DFT results

[HSE06] amorphous Al50N50, substitutional P on the Al site, averaged over sites (remark: this method failed its lab check in oxides; a learned potential made the glass; only 3 of 6 sites gave a value): Hubbard correlation energy U_eff of the center with charge 0 = 1.61 eV
[r²SCAN] amorphous In2O3-SnO2 (37 mol% In2O3, balance SnO2) (remark: a learned potential made the glass): static relative permittivity ε_r = 16.424